Calculated properties

Task: estimate the GGA-PBEsol result for the YbRu$_{2}$Si$_{2}$(100) surface in I4/mmm (6.2 Å film) (remark: doubtful).
Answer: N(E) within ~0.2 eV of E$_{F}$ 2.212 states/eV per atom

Task: estimate the r²SCAN+rVV10 result for S substituting for O in Sc3PdO in Cmcm (1 in 6).
Answer: N(E) within ~0.4 eV of E$_{F}$ 0.765 states/eV per atom

Q: What does N12 give for the BaCuSn(010) surface in C2/m (4.4 Å film) (remark: doubtful: it includes the strain energy of another functional's geometry)?
A: The γ$_{surf}$ is 0.72 J m⁻².

Q: What does HISS give for KAg$_{2}$PSe$_{4}$ in I$\bar{4}$2m?
A: The calculated band gap E$_{g}$ is 1.90 eV.